the near-interface C_Si centre for SiO2 on the polar faces of 4H-SiC, interface model 3 (amorphous SiO2 on 4H-SiC(0001) (Si face), interface no. 1, 4.1 Å from the interface into the SiO2, site with 4 O nearest neighbours) was studied in hybrid DFT (HSE06) (remark: one site in one model), where its net spin moment (charge state +1) equals 1 μB, its length of the C atom's shortest bond, to O (charge state +1) equals 1.261 Å, its intrinsic atomic orbital (IAO) charge of the C atom (charge state +1) equals 0.83 e and its largest Hirshfeld spin of one atom, on O (charge state +1) equals 0.65 μB.